First-principles data

With TASK, we obtain for AgGaSe2 (R-3m) a calculated min. direct gap of 1.409 eV. In the lab, AgGaSe2 (I-42d) shows a band gap of 1.8 eV.
With GGA-PBEsol, we obtain for triclinic Sn2Ge7CSi2 (P1) an electronic DOS in a window of about ±0.4 eV centered on the Fermi energy of 0.110 states/eV per atom.
With BEEF-vdW, we obtain for monoclinic CuAg2C3N3S3 (Cm) a volume per atom of 22 A^3/atom.
With GGA-PBEsol, we obtain for trigonal AlSiCN (P3m1) (-2.4% axial strain along [11-20] at fixed cross-section) a calculated min. direct gap of 4.095 eV.
Calculations on γ''-NbNi3 with HSE yield a lowest q = 0 optical phonon frequency ν_opt (minus sign if imaginary) of 183.9 cm-1.
Calculations on tetragonal FePt2Sb (I4/mmm) with GGA-PBEsol yield a formation energy from the elements of -0.1 eV/atom.
With GGA-PBEsol, we obtain for hexagonal CaPt6B2 (P6/mmm) an elastic stiffness constant C33 of 433.6 GPa, an elastic stiffness constant C44 of 13.02 GPa and a Hill-averaged Poisson ratio of 0.392.
Calculations on rhombohedral KRhTe2 (R-3m) with GGA-PBEsol yield a formation energy from the elements of -0.6 eV/atom.
With GGA-PBEsol, we obtain for cubic AuBiIn (F-43m) an electronic DOS in a window of about ±0.2 eV centered on the Fermi energy of 0.602 states/eV per atom, an average band velocity magnitude at EF of 8.062 10⁵ m/s, an elastic stiffness constant C11 of 93.37 GPa, an elastic stiffness constant C12 of 63.28 GPa and an elastic stiffness constant C44 of -3.21 GPa.
Calculations on orthorhombic ordered Zn0.25Hg0.75Se (Amm2) with r²SCAN yield a volume per atom of 28 A^3/atom.
With r2SCAN+rVV10, we obtain for tetragonal ordered Si0.5Ge0.5O2 (I41md) a formation energy from the elements of -2.4 eV/atom.
With GGA-PBEsol, we obtain for monoclinic Ba2CaMoO6 (C2/m) a calculated bandgap of 2.2 eV.
With HSE12s+SOC, we obtain for rhombohedral InCu3O2 (R-3m) a calculated bandgap of 0.0 eV.
With r2SCAN+D4, we obtain for wurtzite zinc monoselenide ((10-10) biaxial strain, ε∥ = -4.5%, ε⊥ = 0) an energy relative to the unstrained structure of 49.35 meV/atom and a mean in-plane stress (negative in compression) of -8.571 GPa.
Calculations on cubic Li3Tl (Fm-3m) (at p = 1.5 GPa) with r²SCAN yield an electronic DOS in a window of about ±0.2 eV centered on the Fermi energy of 0.351 states/eV per atom and an average band velocity magnitude at EF of 9.314 10⁵ m/s.
Calculations on trigonal Hf2PtSSe5 (P3m1) with r2SCAN+rVV10 yield a calculated bandgap of 0.6 eV.